DFT results

CoFe3Nb2 in R-3m was studied in DFT (r2SCAN) (remark: doubtful), where its elastic stiffness c44 equals 89.81 GPa, its Poisson's ratio (Hill) equals 0.281, its longitudinal sound velocity v_l (polycrystalline) equals 5.957 km s⁻¹, its transverse elastic wave velocity in the polycrystal equals 3.288 km s⁻¹ and its elastic Debye temperature θ_D equals 456.7 K.
ordered FrBa0.5Sr0.5F3 in Fm-3m (-1% (111) biaxial strain) was studied in r2SCAN+D3(BJ), where its V/N equals 23.5 A^3/atom.
Within GW (G0W0 from HSE06), AgScSrSe3 in Cmcm is found to have a calculated band gap of 2.31 eV.
Within PET-OMAD-S (machine-learned potential), Zn4Cd2SeTe5 in P3m1 (remark: without LO-TO splitting) is found to have a highest optical phonon frequency at Γ of 216 cm-1.
InB3As4 in Cm was studied in DFT (r2SCAN) (remark: without LO-TO splitting), where its highest optical phonon frequency at Γ equals 659 cm-1.
thortveitite-type In2Si2O7 (+1% uniaxial strain parallel to [001]) was studied in HSE06+BSE, where its refractive index at 589 nm including excitonic effects equals 1.887.
Within SOGGA, NiBa3O4 in R-3c is found to have a V/N of 17.6 A^3/atom.
Within DFT (PBEsol), FeCe3N in Pm-3m (remark: not the ground state) is found to have a V/N of 21.0 A^3/atom.
Within SOGGA, Ca3MgSr2Ba6 in Imm2 is found to have a mixing enthalpy with respect to F-43m Ba2SrCa and F-43m Ba2MgCa of 14.72 meV/atom.
Within DFT (r2SCAN), V4C3 in C2/m is found to have a shortest V nearest-neighbor distance of 1.969 angstrom.
Within DFT (PBEsol), GaCu2Pd in P4/mmm (remark: doubtful: differences from other cells or methods may come from unequal k-meshes, smearings or other settings) is found to have a lowest q = 0 optical phonon frequency ν_opt (minus sign if imaginary) of 130.2 cm-1.
NiNbHf in Ima2 (at the lattice parameters of TaNbNi) was studied in SCAN, where its calculated band gap equals 0.00 eV.
Within hybrid DFT (HSE06), SrS3 in Aea2 (remark: without LO-TO splitting) is found to have a highest optical phonon frequency at Γ of 513 cm-1.
Within DFT (PBEsol), AlTa6Si in Pm-3 is found to have a N(E) within ~0.2 eV of E_F of 1.231 states/eV per atom.
Within rVV10, AuPSeS in P1 is found to have a V/N of 24.2 A^3/atom.
Al4Co5Si in P4/mmm was studied in PBEsol+SOC, where its N(E) within ~0.2 eV of E_F equals 0.573 states/eV per atom, its maximum local spin moment equals 0.439 μB and its maximum on-site orbital magnetic moment (absolute value) equals 0.014 μB.
Hg2MgTeSSe in P21 was studied in WC, where its electron effective mass m* equals 0.07 m₀.
Within DFT (PBEsol), YLuNb2O8 in C2 is found to have a static dielectric constant ε_0 of 21.0.
RhCoF6 in R-3 was studied in DFT (PBEsol), where its compression modulus equals 42 GPa.
TiB3N4 in Pm was studied in GFN1-xTB (tight binding), where its N(E) within ~0.2 eV of E_F equals 0.475 states/eV per atom, its G_VRH equals 140.8 GPa, its modulus of elasticity (Hill average) equals 352.9 GPa, its Poisson's ratio (Hill) equals 0.253, its longitudinal sound velocity v_l (polycrystalline) equals 10.41 km s⁻¹ and its transverse elastic wave velocity in the polycrystal equals 5.989 km s⁻¹.
Within PBEsol on HSE06 bands with spin–orbit coupling, ordered ZnS0.5Se0.5 in R3m is found to have a basal-plane hole mobility at 300 K of 107.9 cm² V⁻¹ s⁻¹, a hole mobility μ_h along [001] at 300 K of 26.56 cm² V⁻¹ s⁻¹, a ⟨μ_h⟩ in the strained plane (300 K) of 107.9 cm² V⁻¹ s⁻¹ and a hole mobility perpendicular to the strained plane at 300 K of 26.56 cm² V⁻¹ s⁻¹.
Sn3SeTe2 in P3m1 was studied in DFT (r2SCAN), where its lowest q = 0 optical phonon frequency ν_opt (minus sign if imaginary) equals 44.48 cm-1.
Within SevenNet-l3i5 (machine-learned potential), AlAuSe2 in I-42d is found to have an E_form of -0.44 eV/atom.
Au3Na2KSb2 in R-3m was studied in DFT (r2SCAN), where its V/N equals 26.5 A^3/atom.
Within sX-LDA, hexagonal NbB2 is found to have a N(E) within ~0.4 eV of E_F of 0.308 states/eV per atom.
Within DFT (r2SCAN), Li2GeSe2Te in Imm2 (+3% biaxial strain in the (001) plane, other dimensions held) is found to have a lowest q = 0 optical phonon frequency ν_opt (minus sign if imaginary) of 63.36 cm-1.
Within SCAN, ZrMg2O4 in C2/m is found to have a calculated minimum direct band gap of 4.413 eV.
C14 VBe2 was studied in DFT (PBEsol), where its V/N equals 9.5 A^3/atom.
Within DFT (r2SCAN), Ti4SiC2As in P-6m2 is found to have a ρ_ph(300 K) in the ab plane of 22.43 micro-ohm cm, a phonon resistivity ρ_ph parallel to c at T = 300 K of 53.21 micro-ohm cm, an electron-phonon mass enhancement parameter λ of 0.278 and an electron mean free path at 300 K of 8.601 nm.
Within hybrid DFT (HSE06), InPdSc in Cmcm is found to have a N(E) within ~0.2 eV of E_F of 0.370 states/eV per atom.
Within HISS+SOC, TiRhCu2 in I4/mmm is found to have a N(E) within ~0.2 eV of E_F of 0.294 states/eV per atom and an average electron speed at the Fermi level of 5.335 10⁵ m/s.
Within HISS, Ti2MoC in C2/m (on the lattice of Ti2NbC) is found to have a N(E) within ~0.2 eV of E_F of 0.785 states/eV per atom and an average electron speed at the Fermi level of 3.349 10⁵ m/s.